{"formula": "ZnCdGe2O6", "sg": "No. 146", "xc": "SCAN", "electron effective mass [m_e]": 0.22}
{"formula": "Zr2TiS6", "sg": "No. 164", "case": "substitutional nitrogen on the sulfur site (N_S) (site 2 of 3), 1/24 substitution", "xc": "vdW-DF2", "remark": "doubtful: the moment doesn't fit the electron count, so bands are partly filled on this k-mesh", "net spin moment of the cell [μB]": 0.559, "largest spin moment on one atom [μB]": 0.077}
{"formula": "InGaN2", "sg": "No. 6", "case": "substitutional zinc on the gallium site (Zn_Ga) (site 2 of 3), 1/6 substitution", "xc": "r2SCANh", "calculated gap between filled and empty levels [eV]": 0.000}
{"formula": "ScPdIn2", "sg": "No. 12", "case": "(110)-oriented surface, 4.5 Å thick film", "xc": "PBEsol", "work function [eV]": 4.03}
{"formula": "Rb2ZnTe2", "sg": "No. 72", "case": "substitutional arsenic on the tellurium site (As_Te), 1/12 substitution", "xc": "PET-OMat-S+D3(BJ) (machine-learned potential)", "substitution energy [eV]": 1.80}
{"formula": "Ga2Si2O7", "sg": "P21/c", "case": "(010) surface, 9.4 Å film", "xc": "SevenNet-l3i5 (machine-learned potential)", "surface energy [J/m2]": 1.05}
{"formula": "lithium borohydride phase III", "xc": "LDA", "calculated widest gap near the Fermi level [eV]": 4.880, "calculated gap between filled and empty levels [eV]": 4.880}
{"formula": "CdGa2SiO6", "sg": "No. 164", "xc": "HSE06", "calculated widest gap near the Fermi level [eV]": 2.053, "calculated gap between filled and empty levels [eV]": 2.053}
{"formula": "Fe3Co4", "case": "(001) film, about 10 Å thick ({100} on the underlying cubic axes), with Mn for the outermost Co", "xc": "PBEsol", "work function [eV]": 3.81}
{"formula": "In4Al5GaAs8Bi2", "sg": "No. 5", "xc": "PET-OMat-S (machine-learned potential)", "volume [Å³/atom]": 27.7}
{"formula": "BaRh2Sb", "sg": "No. 166", "xc": "PBEsol", "remark": "without LO-TO splitting", "highest zone-center phonon [cm-1]": 217}
{"formula": "Sc6MnZnN2", "sg": "No. 155", "xc": "PBEsol", "density of states within about 0.4 eV of the Fermi level [states/eV per atom]": 0.885, "spin polarisation near the Fermi level [%]": -21.77, "largest spin moment on one atom [μB]": 3.289, "energy of mixing from Sc3ZnN and Sc3MnN in the R-3c structure [meV/atom]": 13.13}
{"formula": "NbNiSn", "sg": "No. 194", "case": "neutral tin vacancy defect (Vac_Sn), pure-element reservoirs, 36-atom supercell", "xc": "PET-OMat-S (machine-learned potential)", "formation energy [eV]": 2.21}
{"formula": "LaPtGa2", "case": "(001) thin film, thickness t ≈ 9 Å (ordered-cell indices)", "xc": "r²SCAN", "calculated band gap [eV]": 0.00}
{"formula": "NbCrTe5", "sg": "No. 11", "case": "(100)-oriented surface, 8.8 Å thick film", "xc": "MS-B86bl", "work function [eV]": 4.82}
{"formula": "B2 TiCo", "sg": "No. 221", "case": "substitutional bismuth on the titanium site (Bi_Ti), 1/16 substitution", "xc": "r2SCAN+rVV10", "density of states within about 0.4 eV of the Fermi level [states/eV per atom]": 0.602, "spin polarisation near the Fermi level [%]": 67.82, "net spin moment of the cell [μB]": 15.88, "largest spin moment on one atom [μB]": 1.466}